First-principles data

rev-vdW-DF2 gives CoI2 (R-3m) a V/N of 26.7 Å3/atom.